DFT results

Task: estimate the optB88-vdW result for SiBr4 adsorbate on a clean TiSi2(001) substrate (C54 phase) (molecular adsorbate, areal density 0.64 nm⁻²) (remark: partly dissociated, with a bond stretched by over 18%; the thin slab distorts; the surface is metastable, as it has a lower form; at best metastable, as a reacted form is lower in r2SCAN+rVV10).
Answer: min. d(Br–Ti), adsorbate Br to surface Ti 2.56 Å